Simulation summary

Calculations on the band of the Ge-H stretch of GeH bonded to Ge and two Si (one mode per cell) at the reacting site after the step SiH2Cl2(g) → SiHCl2* + H* (at two bonded surface atoms (bare Ge and bare Ge)) on otherwise hydrogen-covered silicon (110) face (simulation cell of 1.3 nm²) with r²SCAN+rVV10 (remark: the product may have lower forms) yield an average length of the bonds undergoing the stretching vibration of 1.539 Å and a longitudinal interatomic force constant (Cartesian IFC) of the bond of 15.0 eV/Å². With r²SCAN+rVV10, we obtain for the band of the antisymmetric Hf-Cl stretch of Cl bonded to Hf (one mode per cell) at the reacting site after the step N-H* + HfCl4 → N-HfCl3* + HCl on SiO<sub>2</sub>(101) (α-cristobalite, 4.9 NH<sub>2</sub>/nm²) (simulation cell of 1.6 nm²) (remark: one of several forms of this termination; the product may have lower forms) an average length of the bonds undergoing the stretching vibration of 2.414 Å and a longitudinal interatomic force constant (Cartesian IFC) of the bond of 8.7 eV/Å².